According to r2SCAN, MgTiGa₂ (space group P4/mmm) (+1.6% axial strain along [001] at fixed cross-section) (remark: without LO-TO splitting) has a highest optical phonon frequency at Γ of 323 1/cm.

According to AM05, Li₂YBiTe₄ (space group P2/m) has a cell volume per atom of 28.5 Å3/atom.

According to r2SCAN, AgMnO2 (space group C2/m) (remark: not the ground state) has a shortest O–X distance (X in the first shell) of 1.931 Å and a maximum distance from O to its first-shell neighbors of 2.261 Å.

According to MACE-MPA-0+D3(BJ) (machine-learned potential), ordered CaOBr₀.₇₅Cl₀.₂₅ (space group Cm) has a ΔHf of -2.36 eV per atom.

According to PBEsol, BaSrSn (space group P4/nmm) has a ΔHf of -0.63 eV per atom.

At the r²SCAN0 level, GaAl7P8 (space group P3m1) shows a calculated energy band gap of 3.35 eV.

At the PBEsol level, Ca₂CoPt₃ (space group R-3m) (remark: not the ground state) shows a polycrystalline transverse sound velocity of 2.316 km/s and an elastic Debye temperature θD of 297.1 K.

At the HSE06 level, NbRu2In (space group Fm-3m) (remark: doubtful) shows a calculated energy band gap of 0.31 eV.